Computed values

compound, system, functional, remark, result
"adsorbed Cu monomer on clean TaN(100) (cubic, distorted)", -, transition-state theory on RPBE with rev-vdW-DF2's prefactor, "the same calculation in r2SCAN+rVV10 missed its lab check on barriers; a soft, vacancy-free slab, unlike the real crystal", "k_hop,2 per path, second-easiest direction (T = 25 °C) 3.6e+08 s⁻¹; k_hop,2 per path, second-easiest direction (T = 100 °C) 2e+09 s⁻¹; k_hop,2 per path, second-easiest direction (T = 250 °C) 1.4e+10 s⁻¹; k_hop,2 per path, second-easiest direction (T = 400 °C) 4.3e+10 s⁻¹"
gaseous SbO⁻, "triplet, anion of: antimony monoxide", ωB97X-D3(BJ), -, zero-point energy EZP 0.048 eV; vibrational wavenumber in the harmonic approximation 779 1/cm
polar o-Hf0.5Zr0.5O2 with 6.25% of the cations replaced by Ti, "fully relaxed, one Hf15Zr15Ti2O64 SQS, uniform shift-across (SA) switching path through Pbcm, O passing through the cation planes", r2SCAN+rVV10, this method missed its lab check; real films switch at far lower fields, "intrinsic coercive field from max. dE/dP along the path, forward switching 14.6 MV/cm; intrinsic coercive field for backward switching, from the steepest slope of the energy path 14.6 MV/cm"
interstitial O in amorphous In-Ga-Zn oxide (In:Ga:Zn = 1:3:6), "at a site where it rests at charge 0 as a peroxide ion, with O bonded to Zn at 2.04 Å, In at 2.27 Å, Zn at 2.34 Å, and O bonded to Zn at 1.99 Å, Zn at 2.12 Å, Fermi level at the conduction band minimum, against ½O2", HSE06, "a learned potential made the glass; not checked against measurements, and a related check on crystals missed; one site in one model", formation energy in charge state 0 1.01 eV; formation energy in charge state -2 -1.13 eV
β-Si3N4, "Al_{Si}-O_{i} pair, charge +1, spin 1, about C1 symmetry, nucleus: O with 1 N at 1.45 Å and 1 Al at 1.92 Å, part of the defect, 3.63 Å from the atom with the most spin", r2SCAN on HSE06 geometries, in a test radical the isotropic part was over 25% off the all-electron value, a_iso(¹⁷O) -23.4 MHz; A_dip(¹⁷O) (A∥ = A_iso + 2A_dip) -32.0 MHz
clean TiN(100), "surface Ti atom (bonded to 5 N, and to Xe of the adsorbate; 0.1 Å below the adsorbate-free surface's top heavy atom) beside reacted XeF2 (split into Xe (on Ti) and 2 × F (on Ti)), surface coverage 0.86 nm⁻²", r2SCAN ΔSCF on r2SCAN+rVV10 geometries, "its lab check passed, but had no case like this; its calibration, in a metal, may not carry over; other products may be lower", BE(Ti 2p3/2) relative to the Fermi edge with single-line experimental calibration 454.81 eV
"aqueous H2O2 etch step on an oxidized Zr nitride surface (cluster ZrF3-NHZr(OH)3, Zr-N bond broken, O-O bond kept)", "with 3 extra explicit water molecules and 1 M etchant, route where the new group first attaches to the metal", LC-ωPBE-D3(BJ)/SMD//B3LYP-D4, "this method missed its lab check; in ωB97M-V/SMD it lies below a neighboring minimum, so is no barrier from that side; includes the metal's uptake of water; the metal may hold too few waters; forms with a further bridge, which can be much lower, were left out", Gibbs free energy of the second transition state (H transfer) relative to the separated reactants at 25 °C -160.5 kJ mol⁻¹
atomic bromine adsorbed as a layer on Si-terminated Mo5Si3(110), simulation cell of 1.01 nm² in the surface plane, RPBE//rev-vdW-DF2, not checked against measurements, "average formation energy per adsorbate with respect to Br2 gas, 8.0 adsorbates/nm² -1.18 eV; average formation energy per adsorbate with respect to Br2 gas, 9.0 adsorbates/nm² -0.98 eV"
"Si0.5Ge0.5(100)-(2×1), with one H on each dimer atom", "etch step H(g) → H (on the site's own Si), with the surface's Ge-Si parted (the first reaction of H• near the Si-Ge dimer bond of (*Ge)2(*GeH)SiH), initial bond lengths at one Si site: Si–H 1.49 Å, Si–Ge 2.38, 2.39, 2.44 Å, cell area 1.22 nm²", HSE06-D3(BJ)//r2SCAN+rVV10 with a CCSD(T) cluster correction, not checked against measurements; one random arrangement of the alloy, reaction energy referenced to the separated reactants -1.12 eV
"the aqueous cleavage of the Si-Si bond of SiH(OH)-Si on an edge of a ten-atom cage cut from silicon and capped with H, as on a (100) face (a cluster model of silicon) by F⁻", "3 further explicit waters, etchant at 1 mol/L, associative path", B3LYP-D4/C-PCM, this method missed its lab check, Gibbs free energy increase at 25 °C between the two points that define the ωB97M-V barrier 63.1 kJ mol⁻¹
CH3CHO/Ru(10-15), -, r2SCAN+rVV10//rev-vdW-DF2, the same calculation in rev-vdW-DF2 missed its lab check on binding energies, free energy of adsorption with harmonic vibrational contributions at 200 °C and 10 Pa -0.76 eV; free energy of adsorption with harmonic vibrational contributions at 300 °C and 10 Pa -0.48 eV; free energy of adsorption with harmonic vibrational contributions at 400 °C and 10 Pa -0.21 eV
Si2 adsorbed on Si-terminated TaSi2(10-12), -, rev-vdW-DF2, the surface itself rearranges, "Bader charge on the adsorbate (net) -0.23 e; adsorbate-induced work function change, one adsorbate per 1.53 nm² 0.00 eV; ω_max of the adsorbate (harmonic) 430 1/cm"
"layered hexagonal phase of Al0.75Sc0.25N with a gadolinium cation fraction of 16.7%, constrained to stay flat", "fully relaxed Al28Sc12Gd8N48 supercell, one special quasi-random structure", r²SCAN, not checked against measurements, total energy difference with respect to the wurtzite phase 150.8 meV per formula unit
free-standing (110) slab of tetragonal (P42/nmc) ZrO2 with 8 cation layers, "2 oxygen per 26 Å² of each face exchanged for 2 fluorine apiece, indices for lattice parameters 3.6, 3.6 and 5.2 Å", one-shot HSE06 on r2SCAN+rVV10 orbitals and geometries, not checked against measurements, ΔE_bulk of the parent phase relative to the m-phase (P21/c) 96.6 meV per cation
gas-phase dissociative electron attachment e⁻ + Si(OMe)2(OiPr) → Si(OMe)2 + OiPr⁻, -, B2GP-PLYP-D3(BJ)//ωB97X-D3(BJ), not checked against measurements, thermochemical threshold Eth(0 K) 1.17 eV
"Sc+Nb co-substituted HfO2 with the tetragonal P42/nmc structure (cation-site fractions: 3.12% Sc, 3.12% Nb)", "fully relaxed Hf30ScNbO64 supercell, one special quasi-random structure", GGA-PBEsol, not checked against measurements, smallest of the three pseudocubic lattice parameters 5.042 Å; intermediate pseudocubic lattice parameter 5.043 Å; maximum pseudocubic lattice parameter 5.168 Å